* Ba3SrNb2O9 (No. 164), under biaxial strain of -3% in the (10-10) plane: SCAN0 computed VBM–CBM gap 5.5 eV
* Sc4TiNbIn6 (No. 139): HSE06 hybrid DFT near-Fermi-level density of states (DOS, window half-width ≈ 0.4 eV) 0.377 states/eV per atom, spin polarization near E_F 35.09 %, largest local spin magnetic moment μ_spin 1.062 μ_B
* Al2PSb (No. 160): HSE06 hybrid DFT computed lowest direct bandgap 1.211 eV
* MgTlF3 (Pm-3m): r2SCAN meta-GGA ε(0) 15
* CsRbLi2S2 (No. 99): SG4 CBM effective mass 0.32 m₀
* L12 Ni3Mn, lattice fixed to that of Ni3Pd: HSE06 hybrid DFT computed VBM–CBM gap 0.0 eV; vs measured: unstrained Ni3Mn (ordered fcc, Pm-3m): band gap 0 eV (metallic, no gap)
* Ba3HfZr2O9 (P-3m1): LAK (remark: doubtful: it includes the strain energy of another functional's geometry) E_f -3.7 eV atom⁻¹
* AlGaP2 (No. 115), (4+4) SL: PET-OMat-S+D3(BJ) (machine-learned potential) cell volume per atom 20 Å³/atom
* SnGe3C2 (P3m1), +0.8% biaxial strain in the (0001) plane: HSE06 hybrid DFT computed VBM–CBM gap 0.0 eV
* SnSi7 (No. 8), under biaxial strain of +0.8% in the (001) plane: GFN1-xTB (tight binding) lowest zone-center optical phonon frequency (negative if imaginary) 58.43 1/cm
* HgCrF6 (No. 148): GGA-PBEsol net spin moment 0.2 μB/atom
* Co4Rh (No. 87), ε_biax = +2% in the (001) plane, all other strains zero: GGA-PBEsol net spin moment 1.5 μB/atom
* YScIrZn (No. 216): r2SCAN meta-GGA cell volume per atom 19 Å³/atom
* InAl2CNO (R-3m): MACE-MPA-0 (machine-learned potential) lowest zone-center optical phonon frequency (negative if imaginary) 66.22 1/cm
* Cd8Al (No. 139): r2SCAN meta-GGA near-Fermi-level density of states (DOS, window half-width ≈ 0.2 eV) 0.315 states/eV per atom
* GeGa2O4 (No. 40), under biaxial strain of +1% in the (010) plane: r2SCAN meta-GGA lowest zone-center optical phonon frequency (negative if imaginary) 39.35 1/cm, mean clamped-ion dielectric constant 3.544, static refractive index n(0) averaged over directions 1.882